monoclinic Eu(OH)I in C2/m | HSE | calculated minimum direct band gap: 2.70 eV | calculated band gap including spin-orbit coupling: 2.44 eV
monoclinic CaAg2Ga3 in C2/m | r²SCAN | density of electronic states at ε_F: 0.33 per eV per atom
Tl3(SeO4)F in P-43m | r²SCAN | CBM effective mass: 0.36 m_0
RaRuTeO6 in P312 | r²SCAN | effective mass of holes in the a–b plane: 1.7 m_0